First-principles data

Q: What does optB88-vdW//r2SCAN+rVV10 give for the reaction [C6H4N3]* + Hf(NMe2)4 → NMe2* + [C6H4N3]Hf(NMe2)3* (Hf(NMe2)4 = tetrakis(dimethylamido)hafnium) at a full inhibitor layer of benzotriazole (bound by benzotriazole + OH* → C6H4N3* + H2O; 4.2 per nm²) on amorphous HfO2 with 6.7 OH per 100 Å² of surface (supercell area of 1.19 nm²) (remark: not checked against measurements; from a constrained structure, not a true saddle; one patch of a glass that a learned potential made)?
A: The apparent barrier (transition state vs. separated reactants) is 1.23 eV and the Ea from the adsorbed state is 2.32 eV.

Task: estimate the transition-state theory on r2SCAN+rVV10 result for tetrakis(dimethylamido)hafnium adsorbed on a full inhibitor layer of butanethiol (bound by BuSH → C4H9S* + ½ H2; 5.9 per nm²) on bare Cu(100) (1.01 nm² cell, gas at 10 Pa) (remark: not checked against measurements; with estimated vibrations).
Answer: log10 of the equilibrium fractional coverage by the intact molecule at 250 °C, ignoring reactions -9.3

Task: estimate the optB88-vdW//r2SCAN+rVV10 result for the reaction Co(CO)2* + H2 → CoH(CO)2* + H* (with that H on an atom that held the fragment) on TiN(111), with a full layer of O in the places of the next N, and H on one O in three, carrying the product of O-H* + CoCp(CO)2 → O-Co(CO)2* + CpH (supercell area of 0.93 nm²) (remark: not checked against measurements; includes a rearrangement of the surface; the precursor's own reaction is doubtful).
Answer: Ea from the adsorbed state 0.65 eV

Task: estimate the transition-state theory on r2SCAN+rVV10 result for the reaction MoF6 → MoF5* + F* on bare (111) face of rhodium (0.99 nm² supercell, gas pressure 10 Pa) (remark: this method missed its lab check on sticking probabilities; r2SCAN+rVV10's magnetism here may be an artefact).
Answer: activation energy for reaction out of the adsorbed state from the Arrhenius equation at 250 °C 0.31 eV, log10 of the prefactor of the reaction from the adsorbed state in s⁻¹ at 250 °C 11.7, log10 of the rate constant from the adsorbed state in s⁻¹ at 250 °C 8.8, common logarithm of the rate coefficient for the reverse process (per second) at 250 °C 10.7 and log10 of the forward turnover frequency in s⁻¹ at 250 °C, neglecting the reverse reaction 4.2

Task: estimate the ωB97M-V//r2SCAN+rVV10 result for the reaction Si-H* + RuCp2 → Si-Ru(C5H5)* + CpH (RuCp2 = bis(cyclopentadienyl)ruthenium) on SiO2(101) (α-cristobalite, 4.9 Si-H/nm²) (supercell area of 1.63 nm²) (remark: r2SCAN+rVV10 missed its lab check on barriers).
Answer: Ea from the adsorbed state 2.73 eV and apparent barrier (transition state vs. separated reactants) 2.18 eV

Q: What does transition-state theory on rev-vdW-DF2//r2SCAN+rVV10 (no better than guessing on published processes) give for the initial uptake of tetrakis(dimethylamido)hafnium with no inhibitor on clean Rh(111) surface versus an a-HfO2 surface with 6.7 OH groups per nm² (at 10 Pa precursor) (remark: this method missed its lab check on sticking probabilities; first steps on ideal surfaces, not a film's selectivity; one patch of a glass that a learned potential made; this approach missed its lab check on selectivity; uptake on Rh(111) may be too high)?
A: The log10 of the uptake rate ratio of Rh(111) to HfO2 at 150 °C is 0.0, the log10 of the uptake rate ratio of Rh(111) to HfO2 at 250 °C is 0.0 and the log10 of the uptake rate ratio of Rh(111) to HfO2 at 350 °C is 0.2.

Q: What does rev-vdW-DF2//r2SCAN+rVV10 give for the reaction Ir(MeCp)(chd) → C12H14Ir* + H* (by C-H scission; Ir(MeCp)(chd) = (1,3-cyclohexadiene)(methylcyclopentadienyl)iridium) on bare (0001) face of ruthenium (supercell area of 1.01 nm²) (remark: r2SCAN+rVV10 missed its lab check on barriers; a higher saddle may lie on the way; crowded by its periodic images; the adsorbed molecule has a nearly broken bond)?
A: The Ea from the adsorbed state is 0.98 eV.

Q: What does transition-state theory on r2SCAN+rVV10 give for the reaction Ru(tmm)(CO)3 → Ru(tmm)(CO)2* + CO (Ru(tmm)(CO)3 = tricarbonyl(trimethylenemethane)ruthenium) at a full inhibitor layer of ethanol (bound by EtOH + OH* → C2H5O* + H2O; 5.7 per nm²) on wurtzite CoO(0001) with 5.7 bridging OH per nm² (a model of cobalt's native oxide) (1.40 nm² cell, gas at 10 Pa) (remark: not checked against measurements; from a constrained structure, not a true saddle; the final products' energy is unknown; the inhibitors move aside, over an unknown barrier; with estimated vibrations)?
A: The log10 of the net rate per site in s⁻¹ at 150 °C, ignoring competing reactions is -50.8, the log10 of the net rate per site in s⁻¹ at 250 °C, ignoring competing reactions is -41.2 and the log10 of the net rate per site in s⁻¹ at 350 °C, ignoring competing reactions is -34.7.

Task: estimate the transition-state theory on ωB97M-V//r2SCAN+rVV10 result for the reaction N-H* + Ru(PhEt)(Et-chd) → N-Ru(Et-chd)(PhEt·H)* (Ru(PhEt)(Et-chd) = (1-ethyl-1,4-cyclohexadiene)(ethylbenzene)ruthenium) on F/NH-terminated amorphous Si3N4 (4.3 F nm⁻², 4.3 NH nm⁻²) (1.16 nm² supercell, gas pressure 10 Pa) (remark: r2SCAN+rVV10 missed its lab check on sticking probabilities; a higher saddle may lie on the way; a lower path may exist; crowded by its periodic images; its edge-sharing tetrahedra may be unusually reactive; one patch of a glass that a learned potential made; the product can fall back, so it assumes a further step that takes 1 s; the slab has a lower form; with estimated vibrations).
Answer: log10 of the net rate per site in s⁻¹ at 150 °C, ignoring competing reactions -20.9, log10 of the net rate per site in s⁻¹ at 250 °C, ignoring competing reactions -17.1, log10 of the net rate per site in s⁻¹ at 350 °C, ignoring competing reactions -15.6 and log10 of the net rate per site in s⁻¹ at 450 °C, ignoring competing reactions -15.6

Task: estimate the transition-state theory on rev-vdW-DF2//r2SCAN+rVV10 result for MoCl5 adsorbed on a full inhibitor layer of 1,2-ethanedithiol (bound by ethanedithiol → C2H5S2* + ½ H2; 3.4 per nm²) on bare W(110) (1.48 nm² cell, gas at 10 Pa) (remark: not checked against measurements; the adsorbed precursor is ionized, so this holds only at about one per cell; with estimated vibrations).
Answer: log10 of the equilibrium fractional coverage by the intact molecule at 400 °C, ignoring reactions 0.0

Task: estimate the transition-state theory on rev-vdW-DF2//r2SCAN+rVV10 result for MoOCl4 adsorbed on rutile SnO2(110) bearing 4.7 on-top (terminal) OH and 4.7 bridging OH per square nanometre (supercell area of 1.29 nm²) (remark: not checked against measurements; a lower, reacted state exists; includes a surface proton's move; sensitive to the slab's thickness).
Answer: Arrhenius E_des for intact molecular desorption at 250 °C 0.85 eV, 150 °C rate constant for desorption as the intact molecule, as log10(k/s⁻¹) 7.2, 250 °C rate constant for desorption as the intact molecule, as log10(k/s⁻¹) 9.2, 350 °C rate constant for desorption as the intact molecule, as log10(k/s⁻¹) 10.5 and 450 °C rate constant for desorption as the intact molecule, as log10(k/s⁻¹) 11.4

Task: estimate the optB88-vdW//r2SCAN+rVV10 result for the reaction MoO2Cl2 → MoO2Cl2* (between the inhibitors) at a full inhibitor layer of butanal (bound by butanal → C4H7O* + ½ H2; 6.1 per nm²), less one molecule per cell, on bare (0001) face of cobalt (supercell area of 1.47 nm²) (remark: not checked against measurements; the inhibitors move aside, over an unknown barrier; the reference layer relaxed to a lower form; the top may be a constrained point on the way into the layer).
Answer: apparent barrier (transition state vs. separated reactants) 0.14 eV and Ea from the adsorbed state 0.66 eV

Q: What does transition-state theory on HSE06-D3(BJ)//r2SCAN+rVV10 give for the reaction O-[C4H12NSi]* + MoO2Cl2 → O-MoO2Cl* + [C4H12NSi]Cl at a full inhibitor layer of bis(dimethylamino)dimethylsilane (bound by SiMe2(NMe2)2 + H* → SiC4H12N* + C2H7N; 2.0 per nm²), less one molecule per cell, on amorphous MoO3 with 4.1 OH per nm² (a model of molybdenum's native oxide) (1.46 nm² cell, gas at 10 Pa) (remark: not checked against measurements; one patch of a glass that a learned potential made; with estimated vibrations)?
A: The log10 of the rate constant from the adsorbed state in s⁻¹ at 400 °C is 0.5.

Task: estimate the optB88-vdW//r2SCAN+rVV10 result for the reaction Ru(tmm)(CO)3 → Ru(tmm)(CO)2* + CO (Ru(tmm)(CO)3 = tricarbonyl(trimethylenemethane)ruthenium) at a full inhibitor layer of ethanol (bound by EtOH + OH* → C2H5O* + H2O; 4.5 per nm²), less one molecule per cell, on monoclinic ZrO2(-111), hydroxylated (4.5 bridging OH per nm²) (supercell area of 1.33 nm²) (remark: not checked against measurements; a spectator ligand has slipped on or left its metal).
Answer: overall reaction energy, separated reactants to separated products 1.46 eV

Task: estimate the transition-state theory on ωB97M-V//r2SCAN+rVV10 result for the reaction MoO2(acac)2 → MoO2(acac)* + acac* (MoO2(acac)2 = bis(acetylacetonato)dioxomolybdenum) on amorphous WO3, OH coverage 4.1 nm⁻² (native WOx model) (1.46 nm² supercell, gas pressure 10 Pa) (remark: r2SCAN+rVV10 missed its lab check on sticking probabilities; a higher saddle may lie on the way; an approximate top, which may be no true saddle; one patch of a glass that a learned potential made; with estimated vibrations).
Answer: activation energy for reaction out of the adsorbed state from the Arrhenius equation at 250 °C 0.84 eV, log10 of the rate constant from the adsorbed state in s⁻¹ at 250 °C 4.2, common logarithm of the rate coefficient for the reverse process (per second) at 250 °C 1.7 and log10 of the forward turnover frequency in s⁻¹ at 250 °C, neglecting the reverse reaction 1.3

Task: estimate the transition-state theory on optB88-vdW//r2SCAN+rVV10 result for the reaction HfCl4 → HfCl3* + Cl* at a full inhibitor layer of aniline (bound by aniline → C6H6N* + ½ H2; 3.4 per nm²), less one molecule per cell, on W-terminated WC(0001), bare (0.88 nm² supercell, gas pressure 10 Pa) (remark: not checked against measurements; from a constrained structure, not a true saddle; the layer has a lower form; with estimated vibrations).
Answer: common logarithm of the rate coefficient for the reverse process (per second) at 250 °C 11.0 and lg of the reactive collision probability at the surface at 250 °C 0.0

Q: What does r2SCAN+rVV10 give for the reaction Si-H* + HfCp(NMe2)3 → Si-Hf(NMe2)3* + CpH (HfCp(NMe2)3 = (cyclopentadienyl)tris(dimethylamido)hafnium) on hydrogen-terminated silicon (110) surface with one H atom on each topmost Si (supercell area of 1.25 nm²)?
A: The H–C separation at the saddle point for the bond that forms is 1.14 Å, the Hf–Si separation at the saddle point for the bond that forms is 3.57 Å, the Si–H separation at the saddle point for the bond that breaks is 2.57 Å and the lower bound on the imaginary frequency of the transition state is 28 cm-1.

Q: What does r2SCAN+rVV10 give for the reaction HfCp(NMe2)3 → Hf(NMe2)3* + C5H5* (HfCp(NMe2)3 = (cyclopentadienyl)tris(dimethylamido)hafnium) on bare (100) face of TiC (supercell area of 1.21 nm²) (remark: not checked against measurements)?
A: The ΔE_rxn (separated reactants → adsorbed products, surface annealed) is -1.02 eV.

Task: estimate the transition-state theory on HSE06-D3(BJ)//r2SCAN+rVV10 result for the reaction Si-H* + GeCl4 → Si-Cl* + GeHCl3 on Si0.5Ge0.5(100)-2×1 surface with one hydrogen atom bonded to each end of every dimer (1.22 nm² supercell, gas pressure 10 Pa) (remark: r2SCAN+rVV10 missed its lab check on sticking probabilities; one random arrangement of the alloy; with estimated vibrations).
Answer: log10 of the rate constant from the adsorbed state in s⁻¹ at 250 °C -0.1

Task: estimate the transition-state theory on optB88-vdW//r2SCAN+rVV10 result for the reaction MoCl5 → MoCl4* + Cl* at a full inhibitor layer of (dimethylamino)dimethyl(3,3,3-trifluoropropyl)silane (bound by SiMe2(C2H4CF3)(NMe2) → SiC7H15NF3* + ½ H2; 2.0 per nm²) on bare (110) face of molybdenum (1.54 nm² supercell, gas pressure 10 Pa) (remark: not checked against measurements; from a constrained structure, not a true saddle; the adsorbed precursor is ionized, so this holds only at about one per cell; the top may be a constrained point on the way into the layer; with estimated vibrations).
Answer: log10 of the rate constant from the adsorbed state in s⁻¹ at 400 °C 4.4

Q: What does transition-state theory on r2SCAN+rVV10 give for (tert-butyl)phosphine adsorbed on bare Ge(100) slab with buckled Ge–Ge dimers in p(2×2) periodicity (1.28 nm² supercell, gas pressure 10 Pa)?
A: The log10 of the equilibrium fractional coverage by the intact molecule at 250 °C, ignoring reactions is 0.0.

Task: estimate the transition-state theory on optB88-vdW//r2SCAN+rVV10 result for the reaction [C5H5N]* + Ru(tmm)(CO)3 → [C5H5N]Ru(tmm)(CO)2* + CO (Ru(tmm)(CO)3 = tricarbonyl(trimethylenemethane)ruthenium) at a full inhibitor layer of pyridine (bound by pyridine → pyridine*; 1.9 per nm²) on OH-terminated disordered RuO2 layer on Ru(0001) at 3.8 OH/nm², modelling native ruthenium oxide (1.57 nm² supercell, gas pressure 10 Pa) (remark: not checked against measurements; an upper limit; from a constrained structure, not a true saddle; its electronic state is in doubt; one patch of a glass that a learned potential made; other bonds change too; the final products' energy is unknown; the reference layer relaxed to a lower form; the true top may be higher; with estimated vibrations).
Answer: log10 of the net rate per site in s⁻¹ at 150 °C, ignoring competing reactions -20.9, log10 of the net rate per site in s⁻¹ at 250 °C, ignoring competing reactions -17.0 and log10 of the net rate per site in s⁻¹ at 350 °C, ignoring competing reactions -14.4

Q: What does transition-state theory on rev-vdW-DF2//r2SCAN+rVV10 give for the reaction Ru(PhEt)(Et-chd) → Ru(PhEt)* + Et-chd (Ru(PhEt)(Et-chd) = (1-ethyl-1,4-cyclohexadiene)(ethylbenzene)ruthenium) on a-Si2N2O with NH2, OH and NH surface densities of 1.7, 3.4 and 3.4 nm⁻² (1.18 nm² supercell, gas pressure 10 Pa) (remark: this method missed its lab check on sticking probabilities; a lower path may exist; an upper limit; from a constrained structure, not a true saddle; its edge-sharing tetrahedra may be unusually reactive; one patch of a glass that a learned potential made; the slab has a lower form; with estimated vibrations)?
A: The log10 of the net rate per site in s⁻¹ at 150 °C, ignoring competing reactions is -24.6, the log10 of the net rate per site in s⁻¹ at 250 °C, ignoring competing reactions is -20.3, the log10 of the net rate per site in s⁻¹ at 350 °C, ignoring competing reactions is -17.4 and the log10 of the net rate per site in s⁻¹ at 450 °C, ignoring competing reactions is -15.3.

Task: estimate the optB88-vdW//r2SCAN+rVV10 result for the reaction Ru(acac)3 → Ru(acac)2* + acac* (Ru(acac)3 = tris(acetylacetonato)ruthenium) on bare cubic TaN(100), distorted (1.54 nm² cell) (remark: r2SCAN+rVV10 missed its lab check on barriers; crowded by its periodic images; from a constrained structure, not a true saddle; its electronic state is in doubt; the adsorbed molecule has a nearly broken bond; the ideal slab's distortion is peculiar to this cell).
Answer: Ea from the adsorbed state 0.67 eV